DFT results

Compound, Symmetry, Theory, Result
orthorhombic BaZnP14, "Pnma, #62", r²SCAN, conduction-band density-of-states effective mass 3.7 m_e; conduction-band effective DOS at 300 K 1.8e+20 per cm³; energy separation to the next conduction band 0.00 eV; mh 2.6 m_e; hole DOS effective mass 2.3 m_e; 300 K effective density of valence-band states NV 9e+19 per cm³
Cs2PbMnF6, Fm-3m, r2SCAN+U, conduction-band density-of-states effective mass 5.7 m_e; conduction-band effective DOS at 300 K 3.4e+20 per cm³; CB1–CB2 separation within the CBM spin channel 0.05 eV; mh 3.6 m_e; hole DOS effective mass 7.0 m_e; 300 K effective density of valence-band states NV 4.6e+20 per cm³
triclinic BaAgF5, "P-1, #2", r²SCAN, conduction-band density-of-states effective mass 17 m_e; conduction-band effective DOS at 300 K 1.7e+21 per cm³; energy separation to the next conduction band 0.02 eV; mh 4.1 m_e; hole DOS effective mass 7.9 m_e; 300 K effective density of valence-band states NV 5.6e+20 per cm³
orthorhombic Li2AgNbS4, "Pmn21, #31", r²SCAN, conduction-band density-of-states effective mass 5.8 m_e; conduction-band effective DOS at 300 K 3.5e+20 per cm³; energy separation to the next conduction band 0.00 eV; mh 3.4 m_e; hole DOS effective mass 3.1 m_e; 300 K effective density of valence-band states NV 1.4e+20 per cm³
RbScTe2, P63/mmc, r2SCAN+rVV10, conduction-band density-of-states effective mass 1.8 m_e; conduction-band effective DOS at 300 K 6.3e+19 per cm³; energy separation to the next conduction band 0.06 eV; mh 0.50 m_e; hole DOS effective mass 1.7 m_e; 300 K effective density of valence-band states NV 5.6e+19 per cm³
monoclinic Ac5Ru2O12, "C2/m, #12", r²SCAN, conduction-band density-of-states effective mass 15 m_e; conduction-band effective DOS at 300 K 1.4e+21 per cm³; CB1–CB2 separation within the CBM spin channel 0.08 eV; mh 2.9 m_e; hole DOS effective mass 8.0 m_e; 300 K effective density of valence-band states NV 5.7e+20 per cm³
triclinic C16H18Cl2N4, "P-1, #2", r2SCAN+rVV10, conduction-band density-of-states effective mass 3.3 m_e; conduction-band effective DOS at 300 K 1.5e+20 per cm³; energy separation to the next conduction band 0.01 eV; mh 16 m_e; hole DOS effective mass 14 m_e; 300 K effective density of valence-band states NV 1.3e+21 per cm³
KSmSe4, P4/nbm, r2SCAN+rVV10, conduction-band density-of-states effective mass 2.2 m_e; conduction-band effective DOS at 300 K 8.2e+19 per cm³; energy separation to the next conduction band 0.34 eV; mh 0.45 m_e; hole DOS effective mass 0.97 m_e; 300 K effective density of valence-band states NV 2.4e+19 per cm³
monoclinic MgH4S2Cl2, "C2/m, #12", r2SCAN+rVV10, conduction-band density-of-states effective mass 0.40 m_e; conduction-band effective DOS at 300 K 6.3e+18 per cm³; energy separation to the next conduction band 0.54 eV; mh 1.2 m_e; hole DOS effective mass 1.6 m_e; 300 K effective density of valence-band states NV 5.3e+19 per cm³
trigonal Ba3CePu2O9, "P-3m1, #164", r²SCAN, conduction-band density-of-states effective mass 37 m_e; conduction-band effective DOS at 300 K 5.8e+21 per cm³; CB1–CB2 separation within the CBM spin channel 0.24 eV; hole DOS effective mass 33 m_e; 300 K effective density of valence-band states NV 4.8e+21 per cm³; separation of the two highest valence bands in the VBM spin channel 0.26 eV
monoclinic Na2Sc2RhO6, "C2/m, #12", r²SCAN, conduction-band density-of-states effective mass 6.0 m_e; conduction-band effective DOS at 300 K 3.7e+20 per cm³; CB1–CB2 separation within the CBM spin channel 2.16 eV; mh 5.1 m_e; hole DOS effective mass 4.9 m_e; 300 K effective density of valence-band states NV 2.7e+20 per cm³
monoclinic CaNi2O4, "C2/m, #12", r2SCAN+U, conduction-band density-of-states effective mass 2.2 m_e; conduction-band effective DOS at 300 K 8.1e+19 per cm³; CB1–CB2 separation within the CBM spin channel 0.05 eV; separation between the spin-up and spin-down conduction band minima 1.48 eV; mh 1.7 m_e; hole DOS effective mass 1.9 m_e
tetragonal Ag2CdTiS4, "I-42m, #121", r²SCAN, conduction-band density-of-states effective mass 1.3 m_e; conduction-band effective DOS at 300 K 3.6e+19 per cm³; energy separation to the next conduction band 0.47 eV; mh 1.5 m_e; hole DOS effective mass 3.5 m_e; 300 K effective density of valence-band states NV 1.6e+20 per cm³
tetragonal Sr4Bi2O, "I4/mmm, #139", r2SCAN+rVV10, conduction-band density-of-states effective mass 0.30 m_e; conduction-band effective DOS at 300 K 4.1e+18 per cm³; energy separation to the next conduction band 0.31 eV; mh 0.41 m_e; hole DOS effective mass 0.82 m_e; 300 K effective density of valence-band states NV 1.9e+19 per cm³
rhombohedral Y3In3HfSe8, "R-3m, #166", r2SCAN+rVV10, conduction-band density-of-states effective mass 0.97 m_e; conduction-band effective DOS at 300 K 2.4e+19 per cm³; energy separation to the next conduction band 0.31 eV; mh 0.25 m_e; hole DOS effective mass 0.28 m_e; 300 K effective density of valence-band states NV 3.8e+18 per cm³
trigonal K3Ag2PdF9, "P-3m1, #164", r²SCAN, conduction-band density-of-states effective mass 1.7 m_e; conduction-band effective DOS at 300 K 5.4e+19 per cm³; energy separation to the next conduction band 0.53 eV; mh 0.54 m_e; hole DOS effective mass 4.7 m_e; 300 K effective density of valence-band states NV 2.6e+20 per cm³